DFT results

compound	case	theory	remark	result
cubic Y₂O₃	yttrium vacancy, charge +2, spin 3/2, on the Y site with 6 O at a mean 2.28 Å, about C2 symmetry, nucleus: Y with 6 O at 2.20 to 2.40 Å, 2.4 Å from the atom with the most spin, mean of 2 alike	DD-PBE0 on HSE06 geometries	the state is in doubt; the ground state is unsure	∫(ρ↑ − ρ↓) dV over the atom's Voronoi cell -0.003 electrons
silicon at the coincidence interface joining Ru(0001) to bcc Ta(110)	one solute per 0.76 nm² of interface, lattice-matched at 6:5 surface cells with a 19.5° twist, mismatch strain of 0.2% and -1.8% taken up by Ta	r2SCAN meta-GGA	this method missed its lab check; an idealized interface, with no sites tried inside the Ta; the conductor would break within itself first	change in ideal work of separation per segregant atom, Rice-Wang thermodynamic model, segregant on the Ta fracture surface (negative if embrittling) 0.22 eV; change in work of separation per unit area (solute on the Ta fracture surface) 0.05 J m-2